DFT results

With r2SCAN, we obtain for FePdAs₂Se₂ [P2₁] a crystal density of 7.59 g/cm³, a decomposition energy (negative if stable) of 49 meV atom⁻¹ and a cohesive energy of 3.57 eV/atom. With r2SCAN, we obtain for HfZr₂C [Cm] a crystal density of 8.42 g/cm³, a decomposition energy (negative if stable) of 13 meV atom⁻¹, a cohesive energy of 6.90 eV/atom and a DOS at the Fermi level of 0.47 per eV per atom. With r2SCAN, we obtain for FeNi₃ [I4/mmm] a crystal density of 8.88 g/cm³, a decomposition energy (negative if stable) of 32 meV atom⁻¹, a cohesive energy of 4.75 eV/atom and a DOS at the Fermi level of 0.98 per eV per atom. Calculations on BaHfWO₆ [P1̄] with r2SCAN yield a crystal density of 7.54 g/cm³, a decomposition energy (negative if stable) of 71 meV atom⁻¹ and a cohesive energy of 6.83 eV/atom.